Simulation summary

Within PBEsol, Pt4GeSi3 (Cmc21) (-1% biaxial strain in the (001) plane) is found to have a volume of 15 Å³/atom.